Hf2Ga/gallium nitride (000-1) was studied in r²SCAN with HSE06 band edges (remark: this method failed its lab check), where its Schottky barrier Φ_n equals 1.29 eV and its Schottky barrier Φ_p equals 1.86 eV.

silver (111) deposited on osmium dioxide (110) (rutile type) was studied in r²SCAN+rVV10, where its interface separation energy equals 1.42 J/m2, its W_adh (upper limit 2 × metal surface energy) equals 1.42 J/m2, its contact angle (CA) equals 81 ° and its interfacial spacing d equals 1.76 Å.

silver (111) deposited on magnesium carbonate (10−14) (calcite type) was studied in r²SCAN+rVV10 (remark: this method failed a lab check: a work of adhesion's change between two substrates), where its interface separation energy equals 0.43 J/m2, its W_adh (upper limit 2 × metal surface energy) equals 0.43 J/m2 and its contact angle (CA) equals 131 °.

zinc tin phosphide (110) on AlGaAs2 (100) [zincblende (110)] was studied in r²SCAN+rVV10, where its work of separation per unit interface area equals 1.97 J/m2, its minimum distance across the interface equals 2.35 Å and its interfacial dipole equals 0.11 eV.

Within r²SCAN+rVV10 with HSE06 band edges, the calcium hydride bromide (001)/magnesium oxide (100) heterojunction is found to have a valence band offset (CaHBr relative to MgO) of -1.22 eV and a conduction band offset (CaHBr relative to MgO) of -2.76 eV.

Within r²SCAN with HSE06 band edges, Gd on SiGe(110) (remark: 4f levels left out) is found to have a Schottky barrier Φ_n of 0.55 eV and a Schottky barrier Φ_p of 0.49 eV.

Within r²SCAN+rVV10 with HSE06 band edges, scandium digermanide (010)/silver tetrafluoroaurate (100) (remark: this method failed a lab check: a barrier's change between two metals on one substrate) is found to have a Schottky barrier Φ_n of 0.45 eV and a Schottky barrier Φ_p of 1.85 eV.

Within r²SCAN+rVV10, hexagonal cadmium sulfide (10-10) on barium tritelluride (100) is found to have a work of separation per unit area of 0.31 J/m2, a minimum interfacial distance of 2.79 Å and an interfacial dipole of 0.27 eV.